DFT results

When Li2Cd2PSb (space group R3m) is calculated with revPBE0, the calculated energy gap is 1.06 eV.
We ran HSE06 on SnHgS2 (space group P3m1) (+1.5% [11-20] uniaxial strain, lateral dimensions fixed) (remark: doubtful: two programs disagree under PBEsol) and found that its calculated energy gap is 0.51 eV.
We ran DD-r²SCANH on BaSrHf3Se8 (space group Cm) (in the unit cell of BaSrHf3S8) and found that its calculated energy gap is 2.03 eV.
We ran PBEsol+SOC on Fe2Ga2Ge (space group P-3m1) (remark: not the ground state) and found that its calculated energy gap is 0.00 eV.
When wurtzite InN (space group P63mc) is calculated with PBE0, the calculated energy gap is 1.37 eV. In the lab, it shows a band gap of 0.7 eV (approximate).
We ran r²SCANh on Al2NP (space group P3m1) (-1% (0001) biaxial strain) and found that its calculated energy gap is 0.61 eV.
We ran GLLB-SC on Ca2MgS3 (space group P-3m1) and found that its calculated energy gap is 4.81 eV.
We ran PBEsol on AgCd2GaS4 (space group I-42m) and found that its calculated energy gap is 0.89 eV. When AgCd2GaS4 (orthorhombic, Pmn21) is measured, the optical gap is 2.15 eV (300 K).
When Ba2CoSbO6 (space group Fm-3m) is calculated with PBEsol+DMFT (remark: not the ground state), the calculated energy gap is 3.28 eV.
When Rb3ReO4 (space group I-42m) (in the unit cell of Cs3ReO4) is calculated with r²SCAN0, the calculated energy gap is 4.13 eV.
When ZnHg2Te3 (space group I-4m2) is calculated with HISS, the calculated energy gap is 0.84 eV.
We ran revTPSS on elpasolite K2LiScF6 and found that its calculated energy gap is 7.19 eV.